Simulation summary

Within PBEsol, AgPtCu$_{10}$ [I4/mmm] is found to have a N(E) within ~0.4 eV of E$_{F}$ of 0.286 states/eV per atom, a polycrystalline shear modulus in the Voigt-Reuss-Hill approximation of 50.51 GPa, a VRH Young's modulus of 138.0 GPa, a max. Γ phonon freq. (computed cell) of 252.2 cm-1, a mixing energy relative to AgCu$_{5}$ and PtCu$_{5}$ in the P4/mmm structure of -0.044 meV/atom and a polycrystalline Poisson's ratio ν (Hill average) of 0.366.
Within r2SCAN, LaCo$_{2}$SiN [Cmcm] is found to have a D$_{calc}$ of 7.084 g/cm³, a mean nearest-neighbor separation of 2.120 Å, a lattice parameter a of 3.760 Å, a lattice parameter b of 10.98 Å, a c-axis lattice parameter of 6.790 Å and a mean separation ⟨d⟩ between silicon and its 6 closest neighbors of 2.384 Å.
Ca2Pb3As3O12Br [P63/m] was studied in r2SCAN, where its calculated band gap equals 3.83 eV.
LaCoC$_{2}$ [Cc] was studied in PBEsol, where its V/N equals 13.1 A^3/atom.
The (001) surface of CoAsTe [P213] (14.8 Å film) was studied in HSE06, where its calculated minimum vertical band gap equals 1.087 eV.
Within r²SCANh, Ga$_{4}$TeSe$_{2}$S [Pm] is found to have a calculated band gap of 1.71 eV.
Ca replacing Y in Mg$_{4}$LaY [F-43m] (1 in every 8 substituted) was studied in r2SCAN, where its N(E) within ~0.4 eV of E$_{F}$ equals 0.897 states/eV per atom.
Within PBEsol, Y$_{8}$As$_{3}$Te$_{4}$Se [R-3m] is found to have a N(E) within ~0.4 eV of E$_{F}$ of 0.384 states/eV per atom.
Ca substituting for Sc (site 2 of 4) in Sr3Sc4O9 [R3] (1 in 8) was studied in LDA, where its M$_{tot}$ per cell equals 0.996 μB and its largest atomic spin magnetic moment equals 0.229 μB.
Within r2SCAN, a (10-10) slab of Mg$_{2}$FeGa$_{3}$ [P6$_{3}$/mmc] (t$_{film}$ = 4.5 Å) (remark: doubtful) is found to have a spin polarization P close to the Fermi level of 7.46 %.
A neutral vacancy on the Zr sublattice (3-fold site) in Hf$_{2}$Zr$_{3}$N$_{4}$ [P-3m1] (36-atom supercell, referenced to the pure elements) was studied in HSE06 (remark: doubtful: it includes the strain energy of another functional's geometry), where its defect formation energy equals 3.77 eV.
KCoCl$_{3}$ [P6$_{3}$/mmc] was studied in MACE-MPA-0 (machine-learned potential), where its V/N equals 25.3 A^3/atom.
Within PBEsol, neutral interstitial Cs in CsF$_{2}$ [I4/mmm] (30-atom supercell) is found to have a M$_{tot}$ per cell of 1 μB and a largest atomic spin magnetic moment of 0.437 μB.
Within HSE06, Ba$_{4}$Sn$_{3}$Ge$_{9}$ [Cm] is found to have a N(E) within ~0.4 eV of E$_{F}$ of 0.361 states/eV per atom.
Within r²SCAN+D3(BJ), GaS [Pnnm] (remark: doubtful: it includes the strain energy of another functional's geometry) is found to have an E$_{form}$ of -0.76 eV per atom. In the lab, GaS (P63/mmc) shows a formation enthalpy of -46.4 kcal/mol, or -1.01 eV/atom (298 K, combustion calorimetry).
Within r2SCAN, the (311) surface of RhSn2 [Fm-3m] (11.4 Å film) is found to have a N(E) within ~0.2 eV of E$_{F}$ of 0.444 states/eV per atom.
Mg$_{4}$Zn$_{4}$S$_{3}$O$_{2}$SeTe$_{2}$ [Pmm2] was studied in r2SCAN, where its average nearest-neighbor distance for magnesium atoms equals 2.267 Å.
Fe$_{3}$Ir$_{8}$ [C2/m] was studied in LDA, where its calculated band gap equals 0.00 eV.
A (1 0 1) slab of MgB$_{2}$S$_{4}$ [I4/m] (t$_{film}$ = 12.3 Å) was studied in r2SCAN, where its electron affinity χ equals 3.57 eV.
Within LDA, ScZr$_{2}$Bi [Cmcm] is found to have a N(E) within ~0.2 eV of E$_{F}$ of 0.955 states/eV per atom.
Ni$_{3}$Te$_{2}$Se$_{4}$ [C2/m] was studied in HSE03, where its N(E) within ~0.2 eV of E$_{F}$ equals 0.442 states/eV per atom.
A (11-20) slab of Ti$_{3}$AsSe$_{3}$ [P6$_{3}$/m] (t$_{film}$ = 9.8 Å) was studied in HSEsol, where its N(E) within ~0.2 eV of E$_{F}$ equals 0.314 states/eV per atom.
Within HSE06, the (11-20) surface of Hf3ZrBi2As2 [P3m1] (9.8 Å film) is found to have a N(E) within ~0.2 eV of E$_{F}$ of 0.311 states/eV per atom.
The (100) surface of CaFeC [P4/nmm] (12.0 Å film) was studied in optB86b-vdW (remark: doubtful: it includes the strain energy of another functional's geometry), where its surface energy γ equals 1.68 J m-2.
A (10-10) slab of LaPt$_{4}$Zn$_{2}$Al [R-3m] (t$_{film}$ = 4.9 Å) was studied in r2SCAN, where its vacuum work function equals 3.77 eV.
Cd replacing In in rock-salt InAs (1 in every 16 substituted) was studied in MACE-MPA-0 (machine-learned potential), where its ΔE$_{sub}$ equals 0.31 eV.
C replacing N in ZrTiN [Pmn2$_{1}$] (1 in every 8 substituted) was studied in r2SCAN, where its N(E) within ~0.4 eV of E$_{F}$ equals 0.506 states/eV per atom.
Within PBEsol, a neutral vacancy on the P sublattice (site 3 of 8) in Ga$_{5}$Al$_{3}$P$_{8}$ [Pm] (32-atom supercell) (remark: doubtful) is found to have a M$_{tot}$ per cell of 0.333 μB and a largest atomic spin magnetic moment of 0.035 μB.
A neutral Te vacancy (site 7 of 7) in Pb3CdSn3Te7 [P1] (28-atom cell, from the pure elements) was studied in optB88-vdW (remark: doubtful: it includes the strain energy of another functional's geometry), where its defect formation energy equals 1.89 eV.
Within PBEsol, the (0001) surface of CrPt3 [P63/mmc] (6.7 Å film) is found to have a magnetic moment of 0.66 Bohr magnetons per atom.
Within optB88-vdW, Au replacing In (site 2 of 2) in rhombohedral InSe (dopant: Au, 25%) is found to have a M$_{tot}$ per cell of 0.039 μB and a largest atomic spin magnetic moment of 0.017 μB.
Within LDA, IrPTe [Pca2$_{1}$] is found to have a CBM effective mass of 0.60 m_0.